Q: What does PET-MAD-S 1.6 (machine-learned potential) give for InAl₄BN₆ [Cm, monoclinic] (at a pressure of 3 GPa)?
A: The volume is 10 A^3/atom.

Q: What does DFT (PBE) give for Ba₃ZrSn₂O₉ [P4/mmm, tetragonal] (+1.2% biaxial strain parallel to (001))?
A: The volume is 15 A^3/atom.